First-principles data

IGZO (space group P2/m), F in an interstitial position paired with Al incorporated on the Ga sublattice, Ga and Zn ordered in rows, charge +2, spin 3/2, about C1 symmetry, nucleus: O with 1 Ga at 1.84 Å and 1 Al at 1.96 Å, 3.74 Å from the atom with the most spin by DD-PBE0 on HSE06 geometries -> isotropic ¹⁷O hyperfine coupling a -16.3 MHz, axial ¹⁷O hyperfine coupling b (A∥ = a + 2b) -34.5 MHz, quadrupole coupling eQVzz/h of ¹⁷O -10.5 MHz, net spin on the atom (in its Voronoi cell) 0.658 electrons